formula & space group & method & remark & energy of mixing from Nb3Pd and Hf3Pd in the Cmmm structure [meV/atom] \\
\hline
orthorhombic Pd2Nb3Hf3 & Immm & SCAN+rVV10 & doubtful: it includes the strain energy of another functional's geometry & 40.08 \\